Calculated properties

Crystal	Case	Theory	Remark	Unsigned vacuum potential jump ΔV_vac between opposite faces [eV]
freestanding (1̄01)-oriented monoclinic ZrO₂ (P21/c) thin film with a thickness of 8 cation layers	2 H₂O adsorbed on each surface per 35 Å² cell	r²SCAN on r²SCAN+rVV10 geometries	not checked against measurements; sensitive to the arrangement of H	0.00
freestanding (010)-oriented monoclinic HfO₂ (P21/c) thin film with a thickness of 6 cation layers	2 NH₃ adsorbed on each surface per 26 Å² cell	PBEsol on r²SCAN+rVV10 geometries	not checked against measurements; sensitive to the arrangement of H	0.01
freestanding (101)-oriented tetragonal Hf₀.₅Zr₀.₅O₂ (P42/nmc) thin film with a thickness of 5 cation layers	Miller indices referred to a 3.6 × 3.6 × 5.2 Å cell, alternating Hf and Zr planes, 4 HF adsorbed per 45 Å² cell on each surface	PBEsol on r²SCAN+rVV10 geometries	not checked against measurements; it may have no barrier to the lower form; sensitive to the arrangement of H; only metastable	0.03